Computed values

According to r2SCAN+rVV10, the Pb(111)/ML MoTe2 contact has a rigid work of separation of 0.416 J/m2, an interlayer distance of 3.46 Å, a WF of the contact of 3.91 eV and a sheet-induced vacuum level shift of 0.292 eV.

At the r2SCAN+rVV10 with HSE06 band edges level, a cubic BaSe(100)/scheelite-type CaWO4(001) heterostructure shows a hole barrier from BaSe into CaWO4 of 3.69 eV and an electron barrier from CaWO4 into BaSe of 0.778 eV.

At the r2SCAN+rVV10 level, CsCl-type TiTc(100) on a cubic SrS(100) substrate (remark: this method failed a lab check: work of separation) shows a work of separation W_sep of 1.48 J/m2.

According to r2SCAN+rVV10, hexagonal C(0001) on an α-GaF3(0001) substrate has a minimum atom–atom distance between film and substrate of 2.89 Å and an interfacial dipole of -1.83 eV.

According to HSE06 hybrid DFT, RhVO4 (space group I41md) has a calculated bandgap of 1.34 eV.

According to r2SCAN+rVV10, monoclinic LuNbO4(010) on a t-HfO2(001) substrate has a work of separation W_sep of 2.98 J/m2, a minimum atom–atom distance between film and substrate of 2.29 Å and an interfacial dipole of -0.311 eV.

At the r2SCAN+rVV10 level, hexagonal Cr2AlC(0001) on a hexagonal HfB2(0001) substrate shows a work of separation W_sep of 6.07 J/m2, a minimum atom–atom distance between film and substrate of 2.04 Å and a contact potential difference Φ(Cr2AlC) − Φ(HfB2) of -1.45 eV.

According to r2SCAN+rVV10 with HSE06 band edges, a tetragonal MnIr(112)/orthorhombic YAlO3(001) stack (remark: this method failed a lab check: a barrier's change between two metals on one substrate) has an n-type Schottky barrier height of 4.08 eV and a p-type Schottky barrier height of 3.28 eV.

At the r2SCAN meta-GGA level, TiTa2C2 (space group R-3m) shows a magnetic moment of 0.00 Bohr magnetons per atom.

According to r2SCAN+rVV10, tetragonal GeO2(110) on a tetragonal MnO2(110) substrate, fit 2 has a work of separation W_sep of 2.96 J/m2, a minimum atom–atom distance between film and substrate of 1.90 Å and an interfacial dipole of 0.531 eV.

According to r2SCAN+rVV10, tetragonal TaO2(100) on a 3R-CuCrO2(11-20) substrate (remark: this method failed a lab check: work of separation) has a work of separation W_sep of 1.97 J/m2.

According to r2SCAN meta-GGA, V3CrB2 (space group Amm2) has an average volume per atom of 10.2 Å^3/atom.